Computed values

formula; symmetry; case; theory; remark; result
TaMoRh3Co3; No. 187; neutral Co vacancy defect (VCo), 24-atom cell; DFT-r2SCAN; -; "density of states within about 0.4 eV of the Fermi level 0.698 states/eV per atom; spin polarisation near the Fermi level -26.19 %; net spin moment of the cell 10.32 μB; largest spin moment on one atom 1.560 μB"
Hf2PtNiSi2; No. 160; Au-for-Pt substitution (AuPt), 1 in 4; MS-B86bl; doubtful: it includes the strain energy of another functional's geometry; substitution energy 2.02 eV
ordered ScNbFeSi0.5Ge1.5; No. 8; -; r²SCAN+rVV10; -; "density of states within about 0.4 eV of the Fermi level 0.662 states/eV per atom; energy of mixing from ScNbFeSi2 and ScNbFeGe2 in the C2/m structure -30.09 meV/atom"
ordered AlP0.625Sb0.375; No. 38; neutral P self-interstitial (P_i), 32-atom cell; DFT (LDA); -; computed gap between filled and empty levels 0.000 eV